Computed values

We ran r2SCAN+rVV10 on rhombohedral AlSnGeSb (space group #160) and found that its volume is 29 Å³ per atom.
When orthorhombic RuInGa₂ (space group #31) (temperature: 300, bands: hse06, carriers: holes, doping: 19) is calculated with AMSET without the carriers' screening of phonons (r2SCAN's bands fitted to HSE06's, with spin-orbit coupling), the Seebeck coefficient with 10¹⁹ holes per cm³ at 300 K by AMSET is 267 μV/K, the peak power factor with holes at 300 K by AMSET is 22.1 μW/(cm K²), the peak power factor with holes at 300 K by AMSET along the best axis is 31.9 μW/(cm K²), the ratio of the best axis's peak power factor with holes at 300 K by AMSET to the worst axis's at that doping is 2.3 and the peak figure of merit with holes at 300 K for an assumed lattice is 0.49.
We ran Meep, on r2SCAN on FeAl3Si2 (space group Pbcn) and found that its contrast of the mask's dense lines is 90.4 % and its mask's difference in best focus between two pitches is 14.0 nm.
When monoclinic tetraarsenic pentasulfide (space group #11) is calculated with r2SCAN+rVV10, the formation energy is -0.2 eV per atom.
We ran r2SCAN+rVV10 on monoclinic Cs₂SnSiTe₄ (space group #14) and found that its bulk modulus is 14 GPa.
When rhombohedral LiGe₂SbTe₄ (011̄5) (space group #160) is calculated with r2SCAN+rVV10, the surface energy is 0.4 J/m².
We ran Boltzmann equation in PET-MAD, on a structure that the potential relaxed and DFT didn't on orthorhombic ordered Mg₀.₅Zn₀.₅O (space group #33) (temperature: 300, grain: 20) and found that its mean lattice thermal conductivity in grains of 20 nm at 300 K by the Boltzmann equation in a learned potential is 6.07 W/(m K).
We ran r2SCAN on rhombohedral Sc₄O₃N (space group #166) and found that its bulk modulus is 194 GPa.